Crystal; Symmetry; Case; Theory; Remark; Result
(100) LiF; -; ligand transfer F* + SiHCl(CH3)2 → H* + SiFCl(CH3)2, which hands H to a top Li atom (originally bonded to 5 F), 1.18 nm² cell; RPBE//r2SCAN+rVV10; "not checked against measurements; a surface atom is also pulled from its site; the product has a lower form"; "energy change of reaction, separated reactants to products after desorption 2.70 eV; energy of the desorbed gaseous product relative to its adsorbed state -0.09 eV"
rutile TiO2; -; technetium dopant on a titanium site, charge +2, spin 1/2, about C2 symmetry, nucleus: O with 1 Tc at 1.74 Å and 2 Ti at 2.20 Å, 1.74 Å from the atom with the most spin; HSE06 hybrid DFT; -; "principal component of A(¹⁷O) with the smallest absolute value 0.01 MHz; ¹⁷O HFC principal value Aii (second largest in magnitude) 3.02 MHz; ¹⁷O principal hyperfine coupling constant (largest in magnitude) 9.51 MHz; core spin-polarisation contribution to A_iso(¹⁷O) -5.96 MHz"
CH3-terminated amorphous SiO2 (4.1 Si-CH3 nm⁻²); -; "surface Si atom (bonded to 2 O and C, and to O of the adsorbate; 0.1 Å below the adsorbate-free surface's top heavy atom) beside intact adsorbed OH, coverage 0.69 per nm²"; HSE06 ΔSCF on r2SCAN+rVV10 geometries; "its lab check passed, but had no case like this; one small patch, and a learned potential made the glass; at best metastable, as a reacted form is lower; a bond of the surface opens"; "Si 2p3/2 core-level binding energy (CLBE, from the surface's pre-adsorption vacuum level, aligned to one measured peak) 107.21 eV; XPS chemical shift of Si 2p3/2 from the substrate component -0.90 eV"
one B atom on unsupported pristine monolayer MoS2 in the 1H phase; -; -; HSE06-D3(BJ) on r2SCAN+rVV10 geometries; "r2SCAN+rVV10 missed the one such barrier measured; the top may be in a higher spin state; only between two bound sites, not for getting free; the top is a crossing of two spin states, not a saddle; partly strain, at r2SCAN+rVV10's lattice constant"; through-sheet diffusion barrier measured from the landing position 0.68 eV
a-In-Ga-O (cation ratio In:Ga = 1:2); -; defect-free; HSE06 on r2SCAN geometries; "such values missed their lab check; a learned potential made the glass"; "¹⁷O ⟨abs(C_Q)⟩ (mean over 8 quenched cells) 4.67 MHz; mean absolute C_Q(¹⁷O), min. of 8 quenched samples 4.47 MHz; mean absolute C_Q(¹⁷O), max. of 8 quenched samples 5.00 MHz; 1σ spread in mean magnitude of C_Q for ¹⁷O between 8 independently quenched samples 0.18 MHz; gallium-71 mean absolute C_Q (average of 8 quenched samples) 17.6 MHz; gallium-71 mean absolute C_Q (min of 8 quenched samples) 16.4 MHz"
elementary step CH3OH* → CH3O* + H* on Mo(321) precovered with 2.4 cyclopentadienyl groups per nm²; -; 1.67 nm² cell; harmonic transition-state theory on RPBE//rev-vdW-DF2; "the layer has a lower arrangement that the search missed; any barrier to entering the layer is left out"; common logarithm of the reaction probability per surface collision from the gas phase at 300 °C, layer blocking not included -7.6
Si(100)-(2×1) surface with one NH2 and one H per dimer (all NH2 on the same side of the dimer row); -; etch step (*Si)2(*SiH)Si(NH2) + HF(g) + HF(g) → (*Si)(*SiH)SiF(NH2) + *SiH + HF(g) (HF breaking the Si-Si back bond, with a second HF as the proton's relay), 1.18 nm² cell; HSE06-D3(BJ)//r2SCAN+rVV10; its k-points omit Γ, so the gap may be too wide; "calculated initial thin-slab band gap including surface states 1.96 eV; energy of the highest occupied state of the initial slab, referenced to vacuum -4.82 eV; E_LUMO (slab, before reaction, vs. vacuum) -2.86 eV; calculated E_LUMO − E_HOMO of the reacted thin slab (surface states counted, any gas product removed) 2.12 eV; E_HOMO − E_vac of the slab (after the step, any gaseous product desorbed) -4.86 eV; lowest unoccupied orbital energy ε_LUMO of the slab relative to E_vac (post-step, any volatile product removed) -2.73 eV"
As1 Ga1; -; complex formed by an oxygen dopant on an arsenic site and a nitrogen dopant on an arsenic site, charge 0, spin 1/2, about Cs symmetry, nucleus: Ga with 4 As at 2.45 to 2.46 Å, 4.06 Å from the atom with the most spin, mean of 2 alike; r2SCAN on HSE06 geometries; "this charge is never the stable one; the isotropic part lacks core polarization; in a test radical the isotropic part was over 25% off the all-electron value"; "isotropic hyperfine parameter a(⁶⁹Ga) 85.3 MHz; Ga-69 dipolar hyperfine constant A_dip (A∥ = A_iso + 2A_dip) 5.58 MHz"
surface step Si2H6* + Br* → SiH3SiH2* + HBr* on Si-terminated tetragonal MoSi2(112) with 6.5 Br per nm² already adsorbed; -; 1.24 nm² cell; r2SCAN+rVV10//rev-vdW-DF2; "the same calculation in rev-vdW-DF2 missed its lab check on clean surfaces' barriers; the surface itself rearranges; the layer has a lower arrangement that the search missed; the barrier may be too high, as the path starts above the reactants' lowest state; the layer rearranges into a higher form than its reference, and a lower one may exist"; activation barrier from reactants adsorbed at infinite separation 2.11 eV
reaction Al(EtCp)I2* → Al(EtCp)I* + I* on Al-terminated Ni2Al3(10-11); -; -; harmonic transition-state theory on r2SCAN+rVV10//rev-vdW-DF2; the same calculation in rev-vdW-DF2 missed its lab check on barriers; "log10 of the reverse rate constant in s⁻¹ at 300 °C, per site at unit coverages 9.1; log10 of the reaction probability per gas-surface collision at 300 °C 0.0"
gaseous Pd(NH2)(hfac); -; name: amido(hexafluoroacetylacetonato)palladium; G0W0@ωB97X-D3(BJ)//ωB97X-D3(BJ); not checked against measurements; "BE of occupied level 7 (levels counted from the highest, degeneracies grouped) 12.7 eV; BE of occupied level 8 (levels counted from the highest, degeneracies grouped) 14.5 eV; BE of occupied level 9 (levels counted from the highest, degeneracies grouped) 14.5 eV; BE of occupied level 10 (levels counted from the highest, degeneracies grouped) 15.0 eV; BE of occupied level 11 (levels counted from the highest, degeneracies grouped) 15.4 eV; BE of occupied level 12 (levels counted from the highest, degeneracies grouped) 15.6 eV"
Al1 N1; -; complex formed by a nitrogen vacancy defect and a zirconium dopant on an aluminum site, charge -1, spin 1/2, about Cs symmetry, nucleus: Al with 4 N at 1.87 to 1.90 Å, 5.3 Å from the atom with the most spin, mean of 2 alike; HSE06 hybrid DFT; -; "Voronoi spin population of the atom 0.010 electrons; net s-electron spin within the atom's projector augmented-wave sphere 0.003 electrons; site-projected net spin of p character (PAW sphere) 0.004 electrons; d-orbital spin population in the atom's PAW sphere 0.001 electrons"
isolated Mn adatom on Ir(111) under 1.5% biaxial compressive strain; -; -; r2SCAN+rVV10; not checked against measurements; lowest hopping diffusion barrier 0.164 eV
Co(acac)3 adsorbed on Si-terminated CoSi2(111) precovered with 6.1 Co per nm²; -; 1.49 nm² cell, acac: acetylacetonate; optB88-vdW//rev-vdW-DF2; the same calculation in rev-vdW-DF2 missed its lab check on clean surfaces; "binding energy to the surface (negative if bound) -2.38 eV; change in E_ads with respect to the pristine surface (positive = less strongly bound) -1.31 eV"
ordered Hf0.5Zr0.5O2; Pc, monoclinic; rhodium dopant on a hafnium site, polar orthorhombic phase, Hf and Zr in alternate (001) planes, charge 0, spin 1/2, about C1 symmetry, nucleus: O with 1 Hf at 2.02 Å and 2 Zr at 2.02 to 2.13 Å, 2.81 Å from the atom with the most spin; HSE06 hybrid DFT; -; "¹⁷O A_iso -6.91 MHz; anisotropic ¹⁷O hyperfine coupling constant b (A∥ = a + 2b) -2.61 MHz; Voronoi spin population of the atom 0.016 electrons; net s-electron spin within the atom's projector augmented-wave sphere 0.001 electrons; site-projected net spin of p character (PAW sphere) 0.012 electrons"
bixbyite In2O3; -; selenium dopant on an oxygen site, net spin 1 μB at charge +3 and 0 μB at charge +2, in a metastable form at charge +2; DD-r2SCAN; "it has rearranged away from the named sites; one charge is never the lowest (negative U); the host also self-traps holes; such values missed their lab check"; "vertical photoluminescence energy for hole capture at charge +2 0.43 eV; vertical absorption energy for exciting a valence band electron to the defect at charge +3 2.93 eV"
HfO2(001) (monoclinic, clean surface); -; ordered monolayer of the phosphonic acid C11H23O3P (R-PO(OH)2 → RPO3H* + H*, R = undec-10-enyl, H* on a surface anion), 3.79 molecules per nm², 1 per cell; rev-vdW-DF2; "this kind of calculation missed its lab check; such tilts were far too large; includes a rearrangement of the surface"; chain tilt with respect to the substrate normal 49 degrees
aqueous [Sc(C6H5O7)(OH)(H2O)3]⁻; -; "distorted capped trigonal prismatic, singlet, ligand bound by 1 alcohol OH and 2 carboxyl O, protonated at coordinated alcohol O; ligand, in any protonation state: citrate"; B3LYP-D4/C-PCM with no outer waters; -; "bond length r(O-H) at the H bearing the most positive charge 0.970 Å; ZPVE 536.1 kJ mol⁻¹; number of atoms coordinated to Sc 7"
rhombohedral LaAlO3; R-3c, rhombohedral; bismuth dopant on an aluminum site, charge 0; r2SCAN meta-GGA; such values missed their lab check; "initial-state O 1s core-level binding energy shift relative to the pristine crystal, averaged over 3 atoms at 2.2 Å from the defect center (lower value of 2 inequivalent site types at that distance) -0.25 eV; initial-state ΔEB(O 1s) w.r.t. perfect crystal (avg. of 3 atoms at r = 2.2 Å from defect center, higher-valued of 2 site types at this r) 0.07 eV; O 1s binding-energy shift from the defect-free crystal in the initial-state approximation (average of 2 atoms 4.6 Å from the defect center) -0.25 eV"
an O vacancy near the interface of amorphous La2O3 on amorphous SiO2; -; 5.9 Å into the amorphous SiO2 from interface 1, total charge 0, reaction: Si-Si + H2O → Si-OH + H-Si; HISS; "one path at one site in one model; not checked against measurements"; "activation energy of the forward reaction 1.32 eV; reverse barrier 2.51 eV; reaction energy -1.19 eV"
a-Ga-Zn-O (cation ratio Ga:Zn = 2:1); -; O atom (neighbours Ga at 1.83 Å (which has 4 O), Zn at 1.86 Å (4 O), Zn at 1.95 Å (4 O)), defect-free, quenched sample 6, 1 eV broadening, energy scale calibrated to ZnO's measured peak; r2SCAN with half a core hole; "not checked against measurements; a learned potential made the glass"; "O K-edge σ_abs at peak 1 of 2 0.85 Mb; O K-edge XAS intensity at the top of peak 2 of 2 (as a cross section) 1.33 Mb"
Pb substituting for Al at the Σ7 (321)[-111] symmetric tilt grain boundary in fcc Al; -; one Pb atom per 0.30 nm² of boundary, pulled along its normal at 0 K with the lateral lattice held, 52-site bicrystal 4.9 Å across at its narrowest with boundaries 14 Å apart, strain counted from the clean bicrystal's length, tension positive; RPBE; -; "axial stress at an applied strain of 15.75% 5.6 GPa; axial stress at an applied strain of 16.5% 4.2 GPa; axial stress at an applied strain of 18% 4.6 GPa"
H-terminated diamond(111), with one H on each top C atom; -; ordered monolayer of the alkene C12H7F17 (C-H* + R-CH=CH2 → C-CH2CH2R*, R = 1H,1H,2H,2H-perfluorodecyl), 2.61 molecules per nm², 1 per cell; r2SCAN+rVV10 on rev-vdW-DF2 geometries; not checked against measurements; average reaction energy per adsorbate (uncoated surface and gas as reference, negative = favourable) -1.08 eV
uncovered (0001) surface of the hexagonal phase of La2O3; -; ordered monolayer of the alcohol C10H5F17O (R-OH → RO* + H*, R = 1H,1H,2H,2H-perfluorodecyl, H* on a surface anion); BEEF-vdW on rev-vdW-DF2 geometries; "not checked against measurements; a small difference, which magnifies errors; at one density or more, includes a rearrangement of the surface"; "differential reaction energy per molecule from 2.49 to 2.99 molecules/nm² (negative = favorable) -3.1 eV; differential reaction energy per molecule from 2.99 to 3.74 molecules/nm² (negative = favorable) -2.1 eV"
cubic Cu; Fm-3m, cubic; pair of substitutional vanadium (replacing copper) and interstitial nitrogen atoms, 108-site supercell; r2SCAN meta-GGA; not checked against measurements; binding energy of the lowest-energy configuration found (positive = attractive) 1.420 eV
a-In-Zn-O (cation ratio In:Zn = 5:1); -; O atom (bonded to 2 In and 1 Zn at 1.85 to 2.15 Å), defect-free, quenched sample 4; HSE06 on r2SCAN geometries; "such values missed their lab check; a learned potential made the glass"; ¹⁷O quadrupole coupling constant (C_Q) 3.83 MHz
hydroxylated α-Al2O3(0001), with 15.3 bridging OH per nm²; -; "N atom (in C4H13N2Si; bonded to 2 C and Si; accepting an H bond from O; one of 2 alike) of the adsorbed product of the step O-H* + SiH(NMe2)3 → O-SiH(NMe2)2* + HNMe2, coverage 0.73 per nm²"; r2SCAN on r2SCAN+rVV10 geometries; the product may have lower forms; CLS_max − CLS_min for N 1s over like atoms (initial state) 0.07 eV
a-InGaZnO (In:Ga:Zn = 1:4:1); -; "O atom (bonded to 3 Ga; 2.85 Å from the defect) at an O vacancy holding one H (charge -1; as H on metal; the missing O was bonded to 2 Ga and 1 Zn; nearest metals Ga at 1.3 Å, Ga at 1.7 Å, Zn at 2.1 Å, Ga at 3.0 Å and Ga at 3.5 Å)"; r2SCAN meta-GGA; "such values missed their lab check; a learned potential made the glass; metals trap two of the electrons, and in HSE06 such forms are almost never as stable as charge +1"; "¹⁷O quadrupole coupling constant (C_Q) 6.27 MHz; ηQ 0.11"
zircon-type HfSiO4; -; interstitial cobalt, in the growth that favours it most, with chemical potentials relative to the elements of 0 eV for Co; r2SCAN with HSE06 band edges; "a lower state may be missing; an unsure finite-size correction; not checked against measurements"; E_form at the VBM (q = +3) -4.84 eV
monoclinic ordered In0.125Al0.875N; Cm, monoclinic; scandium dopant on an aluminum site, an ordered alloy, on the 2a site with 4 N neighbours at a mean 1.91 Å; r2SCAN with HSE06 band edges + a polaron self-interaction correction; "less sure for a partly filled d or f shell; may be too deep; a charge may not be stable; the host's gap may be too narrow"; "ε(0/+) − Ev 0.11 eV; Ec − ε(0/+) 4.42 eV"
O1 Zn1; -; complex formed by a sodium dopant on a zinc site and a sodium dopant on a zinc site, charge -1, spin 1/2, about Cs symmetry, nucleus: Na with 4 O at 2.15 to 2.25 Å, part of the defect, 2.25 Å from the atom with the most spin; HSE06 hybrid DFT; the isotropic part lacks core polarization; "a_iso(²³Na) -3.98 MHz; anisotropic ²³Na hyperfine constant b (A∥ = a + 2b) 3.81 MHz"
hydroxylated (-111) surface of monoclinic ZrO2 with 4.5 bridging OH groups per nm²; -; "N atom (in C11H24HfN3; bonded to 2 C and Hf; N-C 1.43 to 1.44 Å, N-Hf 2.10 Å) of reacted HfCp(NMe2)3 (turned into C11H24HfN3 (with H from the slab, on O)), coverage 0.75 per nm²"; HSE06 ΔSCF on r2SCAN+rVV10 geometries; "not checked against measurements; other products may be lower"; N 1s binding-energy shift relative to gas-phase HfCp(NMe2)3 (N bonded to 2 C and Hf), averaged over 3 atoms of this kind -0.83 eV